Calculated properties

crystal; case; theory; remark; result
a-NiWB (atomic ratio Ni:W:B = 50:12:38); -; DFT-r2SCAN; "a learned potential made the glass; this method failed its lab check"; total thermal conductivity (600 K) 9.21 W/(m K)
non-crystalline SiTeSe (atomic ratio Si:Te:Se = 17:70:13); -; r²SCAN+rVV10; a learned potential made the glass; "harmonic heat capacity (100 K) 0.176 J/(g K); harmonic heat capacity (150 K) 0.200 J/(g K); harmonic heat capacity (200 K) 0.213 J/(g K); harmonic heat capacity (250 K) 0.221 J/(g K); harmonic heat capacity (300 K) 0.226 J/(g K); harmonic heat capacity (400 K) 0.231 J/(g K)"
non-crystalline La2Hf2O7; electrons trapped by the film itself, mean over sites; DFT-HSE06; "this method failed its lab check; a learned potential made the glass"; effective correlation energy U (charge -1) 0.16 eV
non-crystalline Al2SiO5; C-for-Si substitution (CSi); DFT-HSE06; "this method missed its lab check; a learned potential made the glass; HSE06 spreads holes too much in silica; only 2 of 6 sites gave a value"; standard deviation over sites of the vertical level above valence band (charge +1 to 0) 0.01 eV
non-crystalline Si–Y–O (22.1 at.% Si, 13.5 at.% Y and 64.4 at.% O); -; r²SCAN+rVV10; a learned potential made the glass; "Cahill-Pohl minimum thermal conductivity at 300 K 1.0 W/(m K); Cahill-Pohl minimum thermal conductivity at high temperature 1.1 W/(m K); longitudinal speed of sound 5.49 km/s; transverse speed of sound 3.02 km/s"
non-crystalline Hf–Al–Ti–O (15.1 at.% Hf, 11.3 at.% Al, 8.8 at.% Ti and 64.8 at.% O); -; r²SCAN with HSE06's shift; a learned potential made the glass; "calculated Tauc gap 4.323 eV; refractive index at 633 nm 2.080"
an amorphous solid of 55.0% N, 45.0% Si by atoms, at 2.8 g/cm³; -; r²SCAN+rVV10; "a learned potential made the glass; this method failed its lab check; its conductivities tend to be low"; "Allen-Feldman thermal conductivity at 300 K 1.40 W/(m K); thermal diffusivity at 300 K 0.705 mm²/s"
non-crystalline La2O3; Ru-for-La substitution (RuLa); DFT-HSE06; "this method missed its lab check; a learned potential made the glass; often inside a band"; standard deviation over sites of the vertical level above valence band (charge +2 to +3) 0.17 eV